Simulation summary

When tetragonal YPb2 (space group I4_1/amd, #141) is calculated with r²SCAN, the average DOS within approximately ±0.2 eV of the Fermi level is 0.646 states/eV per atom.